We ran PBE0 on a neutral N antisite on the Al site in Al1 B1 N2 in P3m1 (36-atom cell) and found that its theoretical widest gap in the density of states around EF is 4.099 eV and its theoretical E_gap (HOMO-LUMO) is 4.099 eV.
When Ti replacing Sc in Cu2 In1 O4 Sc1 in C2/m (1 in 4) is calculated with HSE06, the theoretical E_gap (HOMO-LUMO) is 1.511 eV, the M_tot per cell is 1 Bohr magnetons and the largest on-site spin moment is 0.783 Bohr magnetons.
When the neutral Ir vacancy in Ba2 Ge1 Ir1 Pt1 in P4/nmm (30-atom cell, from the pure elements) is calculated with r²SCAN+SOC, the ΔEf is 1.1 eV.
When Cl6 Nb1 Rb2(111) surface in Fm-3m (11.5 Å film) is calculated with GGA-PBEsol, the surface energy is 0.1 J m-2.